Computed values

trigonal CaBePH (space group P3m1, no. 156) was studied in a search for surface states (r2SCAN), where its calculated reach of empty surface states into the gap equals 0.21 eV, its calculated reach of filled surface states into the gap equals 0.00 eV and its calculated part of the gap that surface states fill equals 0.21 eV. Within a search for surface states (r2SCAN+rVV10), cubic lead(II) iodide (PbI2) (space group Fd-3m, no. 227) (remark: may differ on a face or cut of like energy) is found to have a calculated reach of empty surface states into the gap of 0.32 eV, a calculated reach of filled surface states into the gap of 0.14 eV and a calculated part of the gap that surface states fill of 0.45 eV. hexagonal ordered Ga0.5Al0.5As (space group P63mc, no. 186) was studied in a search for surface states (r2SCAN) (remark: may differ on a face or cut of like energy), where its calculated reach of empty surface states into the gap equals 0.00 eV, its calculated reach of filled surface states into the gap equals 0.00 eV and its calculated part of the gap that surface states fill equals 0.00 eV. tetragonal CuGa3P2Se2 (space group P-4m2, no. 115) was studied in a search for surface states (r2SCAN), where its calculated reach of empty surface states into the gap equals 0.00 eV, its calculated reach of filled surface states into the gap equals 0.00 eV and its calculated part of the gap that surface states fill equals 0.00 eV. Within a search for surface states (r2SCAN+rVV10), tetragonal CdBeTe2 (space group P41212, no. 92) is found to have a calculated reach of empty surface states into the gap of 0.00 eV, a calculated reach of filled surface states into the gap of 0.00 eV and a calculated part of the gap that surface states fill of 0.00 eV. orthorhombic Cu8SiS6 was studied in a search for surface states (r2SCAN), where its calculated reach of empty surface states into the gap equals 0.00 eV, its calculated reach of filled surface states into the gap equals 0.07 eV and its calculated part of the gap that surface states fill equals 0.07 eV. Within a search for surface states (r2SCAN), orthorhombic SrNb6O16 (space group Amm2, no. 38) (remark: a learned potential puts a cut that couldn't be used 0.30 J/m² lower; the crystal distorts in a learned potential) is found to have a calculated reach of empty surface states into the gap of 0.45 eV, a calculated reach of filled surface states into the gap of 0.18 eV and a calculated part of the gap that surface states fill of 0.63 eV. Within a search for surface states (r2SCAN), Ca3MgCdO5 (space group P3m1) (remark: a learned potential puts a cut that couldn't be used 0.39 J/m² lower) is found to have a calculated reach of empty surface states into the gap of 0.16 eV, a calculated reach of filled surface states into the gap of 0.00 eV and a calculated part of the gap that surface states fill of 0.16 eV. Within a search for surface states (r2SCAN+rVV10), ZnBe3Se4 (space group C2) (remark: may differ on a face or cut of like energy) is found to have a calculated reach of empty surface states into the gap of 0.25 eV, a calculated reach of filled surface states into the gap of 0.00 eV and a calculated part of the gap that surface states fill of 0.25 eV. monoclinic Mg3ZnInSbTe4 (space group Cm, no. 8) was studied in a search for surface states (r2SCAN) (remark: may differ on a face or cut of like energy), where its calculated reach of empty surface states into the gap equals 0.00 eV, its calculated reach of filled surface states into the gap equals 0.09 eV and its calculated part of the gap that surface states fill equals 0.09 eV. Within a search for surface states (r2SCAN+rVV10), monoclinic Ag2HgSnTe2S2 (space group C2, no. 5) is found to have a calculated reach of empty surface states into the gap of 0.00 eV, a calculated reach of filled surface states into the gap of 0.00 eV and a calculated part of the gap that surface states fill of 0.00 eV. ZnAl2As2Te (space group Cc) was studied in a search for surface states (r2SCAN), where its calculated reach of empty surface states into the gap equals 0.29 eV, its calculated reach of filled surface states into the gap equals 0.00 eV and its calculated part of the gap that surface states fill equals 0.29 eV.